Calculated properties

[RPBE//r²SCAN+rVV10] initially clean NiSi(010) (Pnma setting, b the shortest axis) after adsorption of 3.5 Cl/nm², 1.13 nm² surface cell (remark: the starting surface has a lower form): work function = 5.09 eV, change in work function from the unmodified surface = 0.54 eV
[rev-vdW-DF2] adlayer of WCp on W(110), surface cell area 1.78 nm²: work function (5.1 per nm²) = 3.61 eV, mean Bader charge per adsorbate (5.1 per nm²) = -0.36 e
[rev-vdW-DF2//r²SCAN+rVV10] HF adsorbed on α-cristobalite SiO2(101) with 4.9 NH2 per nm², coverage 0.61 per nm², intact (remark: not checked against measurements; the surface is metastable, as it has a lower form): adsorption energy (negative if bound) = -0.66 eV
[LAK ΔSCF on r²SCAN geometries] amorphous HfO2 between Ru(0001) electrodes, O atom (bonded to 3 Hf at 2.11 to 2.25 Å and 2 Ru at 2.22 to 2.42 Å; 1.9 Å into the amorphous HfO2 from the electrode's outer plane) in a stack (remark: atoms' shifts narrowly missed their lab check; one small model of the interface; the stack has a lower, rebuilt form; the shift's zero is unsure by a few tenths of an eV): core-level O 1s binding-energy shift (relative to the mean line 3 to 5.5 Å from the metal in the amorphous HfO2) = 0.48 eV